TiI2O7 in Cmc21, neutral I self-interstitial, supercell of 40 atoms
functional: DFT-LDA
remark: doubtful: the cells may differ in a second way, such as a distortion that only some of them made, so their differences needn't come from the stated change
calculated width of the largest electronic gap close to EF: 1.034 eV

ordered InAs0.8Sb0.2 in Imm2
functional: PET-OMAD-S (machine-learned potential)
G_Hill: 23.45 GPa
isotropic Young's modulus in the Voigt–Reuss–Hill (VRH) scheme: 60.80 GPa
Poisson's ratio (Voigt–Reuss–Hill average): 0.296
theoretical Vickers hardness (Hv, empirical model): 3.541 GPa
polycrystalline P-wave velocity: 3.799 km/s
transverse sound velocity vt of the polycrystalline aggregate: 2.043 km/s

Rb2ThPbS4 in P2/m
functional: HSE06 hybrid DFT
remark: doubtful: it includes the strain energy of another functional's geometry
E_form: -1.54 eV atom⁻¹

LaYS2 in R-3m, (11-20) face, 7.9 Å thick layer
functional: r²SCAN+SOC
electron work function: 2.36 eV

Ca2Ta2O7 in C2/m, Zr dopant on a Ta site, 1 out of 6
functional: r²SCAN+D3(BJ)-ATM
total magnetization of the cell: 1 μ_B
highest spin moment of any atom: 0.400 μ_B

γ′-Ni3Al in Pm-3m, (311) face, 6.4 Å thick layer
functional: vdW-DF2
magnetic moment: 0.15 Bohr magnetons per atom

CaMn2Bi2 in P21/m, (010) face, 4.0 Å thick layer
functional: DFT (PBEsol)
remark: not the ground state
electron work function: 4.13 eV

Sr2PdGa10 in I4/mmm, (101) face, 12.9 Å thick layer
functional: r²SCAN+rVV10
remark: doubtful: it includes the strain energy of another functional's geometry
E_surf: 1.06 J/m²

Zr2AlN in R-3m, (11-20) face, 9.6 Å thick layer
functional: r²SCAN+rVV10
mean density of states in a window of roughly ±0.2 eV centred on EF: 0.434 states/eV per atom

MgNi4As2 in P42/mnm, (001) face, 9.1 Å thick layer
functional: r²SCAN+rVV10
mean density of states in a window of roughly ±0.2 eV centred on EF: 0.736 states/eV per atom

HfZr2S6 in P-31m
functional: rev-vdW-DF2
E_form: -1.72 eV atom⁻¹

ordered Ga0.125Al0.875P0.5As0.5 in P1, neutral vacancy on the Al sublattice (site 6 of 7), 32-site supercell, all Δμ = 0 relative to the elemental phases
functional: r2SCAN meta-GGA
ΔEf: 4.67 eV

Sc3CAs in Cmcm
functional: DFT (PBEsol)
mean density of states in a window of roughly ±0.4 eV centred on EF: 0.750 states/eV per atom

ordered Cd0.5Hg0.5Se0.5Te0.5 in P1
functional: r2SCAN meta-GGA
calculated energy gap between occupied and unoccupied states: 0.077 eV

Ti3AuAl2 in P4/mmm, (110) face, 6.0 Å thick layer
functional: r²SCAN+SOC
E_surf: 1.80 J/m²

Sc4Pd2CuIn in R-3m, neutral Sc-on-Cu antisite, 32-atom cell
functional: r²SCAN+SOC
mean density of states in a window of roughly ±0.4 eV centred on EF: 0.783 states/eV per atom